BaSrNb2O6 (space group #123) by DFT-LDA => density 6.497 g/cm³, mean distance to the nearest neighbour 2.172 Å, lattice constant a 5.685 Å, lattice constant c 4.008 Å, mean distance from Sr to its 12 nearest neighbours 2.826 Å, mean distance from Ba to its 12 nearest neighbours 2.853 Å
Ge3P4 (space group #176) by GGA-PBE => density 3.347 g/cm³, mean distance to the nearest neighbour 2.375 Å, lattice constant a 10.02 Å, lattice constant c 3.899 Å, mean distance from Ge to its 4 nearest neighbours 2.387 Å